At the r²SCAN+rVV10 level, CaTe(100) [Fm3̄m]/Ar(100) [Fm3̄m], coincidence cell 2 shows a work per unit area to separate the interface into two free surfaces of 0.104 J m⁻², a minimum atom–atom distance between film and substrate of 3.31 Å and an interface dipole of 0.375 eV.

At the r²SCAN+rVV10 level, ScAl₃(111) [Pm3̄m]/Ag₂BaGeS₄(001) [I4̄2m] (remark: this method failed a lab check: work of separation) shows a work per unit area to separate the interface into two free surfaces of 1.14 J m⁻².

At the r²SCAN+rVV10 level, Im-3m Li(111) on P63/mcm Y5Ge3(0001) shows a work per unit area to separate the interface into two free surfaces of 1.65 J m⁻², a minimum atom–atom distance between film and substrate of 2.78 Å and a contact potential difference Φ(Li) − Φ(Y₅Ge₃) of 0.478 eV.

At the r²SCAN+rVV10 level, Fm-3m K2O(111) on Fm-3m NaCl(100) shows a work per unit area to separate the interface into two free surfaces of 0.265 J m⁻², a minimum atom–atom distance between film and substrate of 2.34 Å and an interface dipole of -1.11 eV.

According to r²SCAN+rVV10, Fm-3m Au(100) on C2/m CuNbO3(110) (remark: this method failed a lab check: work of separation) has a work per unit area to separate the interface into two free surfaces of 0.976 J m⁻².

According to r²SCAN+rVV10, P3121 Se(10-10) on F-43m InP(111)B has a work per unit area to separate the interface into two free surfaces of 0.775 J m⁻², a minimum atom–atom distance between film and substrate of 2.26 Å and an interface dipole of -0.0380 eV.

At the r²SCAN+rVV10 level, Cu(111) [Fm3̄m]/Rb₂P₃(111) [Fmmm] (remark: this method failed a lab check: work of separation) shows a work per unit area to separate the interface into two free surfaces of 0.764 J m⁻².

According to r²SCAN+rVV10, HfS₃(001) [P2₁/m]/Li₃Sb(110) [Fm3̄m] has a work per unit area to separate the interface into two free surfaces of 0.575 J m⁻², a minimum atom–atom distance between film and substrate of 2.42 Å and an interface dipole of 0.438 eV.

At the r²SCAN+rVV10 level, InGaO₃(0001) [P6₃/mmc]/MgAl₂O₄(111) [Fd3̄m] shows a work per unit area to separate the interface into two free surfaces of 2.23 J m⁻², a minimum atom–atom distance between film and substrate of 1.70 Å and an interface dipole of 1.18 eV.

According to r²SCAN+rVV10, F-43m GaAs(110) on Cmc21 Ge2ON2(110) has a work per unit area to separate the interface into two free surfaces of 0.830 J m⁻², a minimum atom–atom distance between film and substrate of 1.92 Å and an interface dipole of -0.0508 eV.

At the r²SCAN+rVV10 level, GdTaO₄(001) [P2/c]/Lu₂WO₆(100) [P2/c] shows a work per unit area to separate the interface into two free surfaces of 1.71 J m⁻², a minimum atom–atom distance between film and substrate of 2.13 Å and an interface dipole of 0.516 eV.

According to r²SCAN+rVV10, Fd-3m YIr2(110) on Fm-3m Pt(110), fit 3 has a work per unit area to separate the interface into two free surfaces of 5.40 J m⁻², a minimum atom–atom distance between film and substrate of 2.68 Å and a contact potential difference Φ(YIr₂) − Φ(Pt) of -0.971 eV.

According to r²SCAN+rVV10, Ni₂Si(001) [Pnma]/CdP₂(100) [Pna2₁] (remark: this method failed a lab check: work of separation) has a work per unit area to separate the interface into two free surfaces of 1.75 J m⁻².

At the r²SCAN+rVV10 level, LaAlO₃(110) [Pm3̄m]/ZrO₂(110) [Fm3̄m] shows a work per unit area to separate the interface into two free surfaces of 1.97 J m⁻², a minimum atom–atom distance between film and substrate of 2.10 Å and an interface dipole of 0.579 eV.

At the r²SCAN+rVV10 level, P21/m MoTe2(001) on Im-3m Mo(110) shows a work per unit area to separate the interface into two free surfaces of 1.66 J m⁻², a minimum atom–atom distance between film and substrate of 2.64 Å and a contact potential difference Φ(MoTe₂) − Φ(Mo) of -0.0653 eV.

At the r²SCAN+rVV10 level, R-3m NaHoS2(10-14) on Fd-3m Ge(110), fit 2 shows a work per unit area to separate the interface into two free surfaces of 0.524 J m⁻², a minimum atom–atom distance between film and substrate of 2.48 Å and an interface dipole of -0.955 eV.